Computed values

Formula; Case; Theory; Isotropic hyperfine parameter A_iso of ¹⁴N [MHz]; Axial part b of the ¹⁴N hyperfine interaction (A∥ = a_iso + 2b) [MHz]; Quadrupolar coupling constant CQ for nitrogen-14 [MHz]; Nuclear quadrupole coupling asymmetry η; Spin density integrated over the atom's Voronoi cell [electrons]; Integrated s spin density inside the atomic PAW sphere [electrons]
aluminium nitride; Li at the Al position neighboring S at the N position, charge 0, spin 1/2, about Cs symmetry, nucleus: N with 3 Al at 1.89 to 1.90 Å and 1 Li at 2.21 Å, with the most spin; HSE06 hybrid DFT; 21.5; 35.2; 5.39; 0.01; 0.743; 0.017